First-principles data

Crystal; Symmetry; Case; Method; Interatomic distance of the most elongated Zr-Si neighbor pair at 0% strain in tension [Å]; Interatomic distance of the most elongated Zr-Si neighbor pair at 1% strain in tension [Å]; Interatomic distance of the most elongated Zr-Si neighbor pair at 2.5% strain in tension [Å]; Interatomic distance of the most elongated Zr-Si neighbor pair at 5% strain in tension [Å]; Interatomic distance of the most elongated Zr-Si neighbor pair at 7.5% strain in tension [Å]; Interatomic distance of the most elongated Zr-Si neighbor pair at 10% strain in tension [Å]
zirconium disilicide (ZrSi2); #63; C49 phase (c < a < b setting), uniaxial tension along [010], lateral stresses relaxed; r2SCAN; 2.981; 2.995; 3.018; 3.058; 3.103; 3.151